At the r2SCAN level, an O atom (bonded to 1 In, 1 Ga and 1 Zn; 3.90 Å from the defect) at interstitial H (charge +1; as a hydroxyl; nearest metals Ga at 2.4 Å, Ga at 2.6 Å, In at 2.7 Å, In at 2.8 Å and In at 2.8 Å) in amorphous InGaZnO4 (remark: not checked against measurements; a learned potential made the glass; without the cell's charged background, about 0.2 eV higher per unit of positive charge; with the core hole its sign may differ) shows an O 1s binding energy shift in the initial-state approximation, relative to the O mean in the pristine film of -0.10 eV and an O 1s binding energy shift in the initial-state approximation, relative to the same atom without the defect of 0.04 eV.